Crystal	System	Theory	Remark	Initial state energy (E_IS) with respect to the isolated neutral DB, gaseous H2 and a hole at the GaN valence band edge [eV]
an N dangling bond (backed by three Ga) near the interface of Al2SiO5 on GaN(0001)	1.1 Å into the GaN from interface 2, the N face, (000-1), of GaN against Al2SiO5, total charge +1, reaction: among the atoms of N-H + H on an anion, a step that breaks N-H and O-H and forms N-H and O-H	HISS	one path at one site in one model; the reactants have a lower arrangement; not checked against measurements	-4.70